First-principles data

A (100) slab of Ta2WMn intermetallic (Pmma, no. 51) (d_slab = 8.9 Å) was studied in r²SCAN+rVV10, where its DOS near E_F (about ±0.2 eV) equals 0.753 states/eV per atom.
Within vdW-DF-C09, the (010) surface of Ba6NO3F2 (C2/m) (11.7 Å film) is found to have a DOS near E_F (about ±0.2 eV) of 0.278 states/eV per atom.
Within GGA-PBEsol, a (110) slab of ordered Mg1.5Zn0.5Au (P4/mmm, no. 123) (d_slab = 11.7 Å) is found to have a DOS near E_F (about ±0.2 eV) of 0.326 states/eV per atom.
The (100) surface of Ca3Ag2 (P4/mbm) (16.0 Å film) was studied in vdW-DF-cx (remark: doubtful), where its DOS near E_F (about ±0.2 eV) equals 0.680 states/eV per atom.
Within DFT-LDA, the (100) surface of CaCoMnGe2 (I-4m2) (5.9 Å film) is found to have a DOS near E_F (about ±0.2 eV) of 0.739 states/eV per atom and a maximum local spin moment of 2.820 μB.
The (100) surface of Y4InSe3 (I4/mmm) (5.8 Å film) was studied in HSE (remark: doubtful), where its DOS near E_F (about ±0.2 eV) equals 0.407 states/eV per atom.
Within BLYP, a (110) slab of WRu2Zn intermetallic (Fm-3m, no. 225) (d_slab = 4.3 Å) is found to have a DOS near E_F (about ±0.2 eV) of 0.881 states/eV per atom.
A (110) slab of CaIrO3-type NaCoF3 (d_slab = 11.4 Å) was studied in GGA-PBEsol (remark: doubtful: the cell isn't fully relaxed), where its DOS near E_F (about ±0.2 eV) equals 0.786 states/eV per atom, its near-E_F spin polarization equals -100 % and its maximum local spin moment equals 2.612 μB.